Computed values

- Al$_5$AgCo$_4$ (110) (space group P4/mmm), thickness t = 4.0 Å: HISS (remark: doubtful: it includes the strain energy of another functional's geometry) surface energy 2.32 J/m^2